Simulation summary

Q: What does PBEsol give for high-temperature hexagonal barium aluminate (+1.2% equibiaxial strain in (0001)) (remark: doubtful)?
A: The harmonic average of the effective mass of holes over crystal directions is 2.922 m₀.

Q: What does PBEsol give for rhombohedral SnCd₄S₃Se₂ (R3m, No. 160)?
A: The harmonic average of the effective mass of holes over crystal directions is 0.370 m₀.

Task: estimate the r²SCAN result for In3AlAs2Sb2 (P-4m2) (remark: doubtful: the gap is so narrow that the bands may be inverted).
Answer: harmonic average of the effective mass of holes over crystal directions 0.062 m₀

Task: estimate the r²SCAN result for trigonal MgHg₄Zn₃Se₈ (P3m1, No. 156).
Answer: harmonic average of the effective mass of holes over crystal directions 0.128 m₀

Q: What does r²SCAN give for La3NbO7 (Pnma) (+1.2% biaxial strain in the (100) plane) (remark: doubtful)?
A: The harmonic average of the effective mass of holes over crystal directions is 3.139 m₀.

Q: What does r2SCAN+D3(BJ)-ATM give for Li10Zn4O9 (P42/nmc) (+1.5% biaxial strain in the (001) plane, other dimensions held)?
A: The harmonic average of the effective mass of holes over crystal directions is 1.879 m₀, the strain-induced change in total energy is 3.265 meV/atom and the mean biaxial stress (tension positive) is 3.641 GPa.

Q: What does BEEF-vdW give for Rb2MgH4 (I4/mmm) (remark: doubtful)?
A: The harmonic average of the effective mass of holes over crystal directions is 1.224 m₀.

Q: What does rVV10 give for CO2 (P42/mnm) (at 6 GPa) (remark: doubtful: two programs disagree under rVV10)?
A: The harmonic average of the effective mass of holes over crystal directions is 1.959 m₀.

Task: estimate the rev-vdW-DF2 result for rhombohedral Hf₃ZrS₈ (R3̄m, No. 166).
Answer: harmonic average of the effective mass of holes over crystal directions 0.728 m₀

Q: What does LDA give for orthorhombic hafnium oxide (Pbcn, No. 60) (remark: doubtful)?
A: The harmonic average of the effective mass of holes over crystal directions is 3.838 m₀.

Task: estimate the optB88-vdW result for monoclinic C₁₄H₈S₂ (P2₁/c, No. 14) (at p = 8 GPa).
Answer: harmonic average of the effective mass of holes over crystal directions 1.293 m₀

Task: estimate the r2SCAN+D4 result for triclinic C₁₂H₈N₂O₄ (P1̄, No. 2) (at p = 4 GPa) (remark: doubtful).
Answer: harmonic average of the effective mass of holes over crystal directions 4.367 m₀

Task: estimate the mBJ result for tetragonal NaAgGa₂S₄ (I4̄2m, No. 121) (remark: doubtful).
Answer: harmonic average of the effective mass of holes over crystal directions 1.571 m₀

Q: What does WC give for cubic BaSnO3 (Pm-3m) (remark: doubtful)?
A: The harmonic average of the effective mass of holes over crystal directions is 0.960 m₀.

Q: What does r²SCAN give for monoclinic Cd₄GeSiO₈ (P2/m, No. 10) (+2.4% biaxial strain parallel to (010), zero out-of-plane strain) (remark: doubtful: two programs disagree under PBEsol)?
A: The harmonic average of the effective mass of holes over crystal directions is 2.409 m₀.

Task: estimate the r²SCAN result for corundum-type indium oxide (-4.5% strain along the [11̄00] axis, no transverse cell relaxation) (remark: doubtful).
Answer: harmonic average of the effective mass of holes over crystal directions 1.317 m₀

Q: What does LDA give for beta-O (R-3m) (+2% biaxial strain in the (0001) plane, other dimensions held) (remark: doubtful)?
A: The harmonic average of the effective mass of holes over crystal directions is 3.256 m₀.

Task: estimate the PBEsol result for YBO2Se (Cmc21) (+2.4% uniaxial strain along [010]) (remark: doubtful).
Answer: harmonic average of the effective mass of holes over crystal directions 0.658 m₀

Task: estimate the HSE06 result for rhombohedral calcium stannate (R3̄, No. 148) (remark: doubtful).
Answer: harmonic average of the effective mass of holes over crystal directions 2.174 m₀

Q: What does LDA give for trigonal ZrP₂O₆H₂ (P3̄m1, No. 164) (+1.6% equibiaxial strain in (0001))?
A: The harmonic average of the effective mass of holes over crystal directions is 1.908 m₀.

Task: estimate the rVV10 result for monoclinic C₄O₂S₄ (P2₁/c, No. 14) (at p = 1.5 GPa).
Answer: harmonic average of the effective mass of holes over crystal directions 2.354 m₀

Q: What does mBEEF give for monoclinic Bi₂GaS₄Cl (C2/m, No. 12) (at p = 1.5 GPa)?
A: The harmonic average of the effective mass of holes over crystal directions is 0.762 m₀.

Task: estimate the r²SCAN result for rhombohedral Pb₃SnMgTe₅ (R3m, No. 160).
Answer: harmonic average of the effective mass of holes over crystal directions 0.125 m₀

Q: What does r²SCAN give for Sn2Ta2O7 (C2/m) (+2% biaxial strain in the (001) plane)?
A: The harmonic average of the effective mass of holes over crystal directions is 0.957 m₀, the strain-induced change in total energy is 4.715 meV/atom and the mean biaxial stress (tension positive) is 2.830 GPa.

Q: What does r2SCAN-L give for tetragonal Li₄OBr₂ (I4/mmm, No. 139) (-1% equibiaxial strain in (110))?
A: The harmonic average of the effective mass of holes over crystal directions is 2.012 m₀ and the mean biaxial stress (tension positive) is -0.521 GPa.

Q: What does LDA give for Pb4GeTe5 (I4)?
A: The harmonic average of the effective mass of holes over crystal directions is 0.159 m₀.

Task: estimate the PBEsol result for orthorhombic Ga₄Al₃P₂As₅ (Imm2, No. 44).
Answer: harmonic average of the effective mass of holes over crystal directions 0.182 m₀

Task: estimate the HSE12 result for cubic Zr₃TiSe₈ (P4̄3m, No. 215) (remark: doubtful).
Answer: harmonic average of the effective mass of holes over crystal directions 0.575 m₀

Q: What does PBEsol give for orthorhombic bismuth niobate (Cmc2₁, No. 36) (ε_[100] = +2%, uniaxial)?
A: The harmonic average of the effective mass of holes over crystal directions is 1.379 m₀, the strain-induced change in total energy is 4.659 meV/atom and the uniaxial stress (+ tensile, − compressive) is 5.564 GPa.

Task: estimate the LDA result for Bi2S2Se (R3m) (remark: doubtful: the gap is so narrow that the bands may be inverted).
Answer: harmonic average of the effective mass of holes over crystal directions 0.349 m₀

Q: What does LDA give for monoclinic copper aluminum ditelluride (Pm, No. 6)?
A: The harmonic average of the effective mass of holes over crystal directions is 0.295 m₀.

Task: estimate the r²SCAN result for Sr2Sc2O5 (P4/mmm) (-1% uniaxial strain along [100]) (remark: doubtful).
Answer: harmonic average of the effective mass of holes over crystal directions 1.176 m₀